Co4Fe3 (space group R-3m), Cu(Co) center (site 2 of 2), 1 in every 16 substituted by PBEsol -> DOS within ~0.4 eV of EF 0.846 states/eV per atom, spin polarisation near the Fermi level -54.13 %, total magnetization of the cell 57.2 μ_B, highest spin moment of any atom 2.729 μ_B
In4NiPd (space group Fmmm), neutral V(Pd) center, 24-atom supercell by r2SCAN+rVV10 -> DOS within ~0.4 eV of EF 0.423 states/eV per atom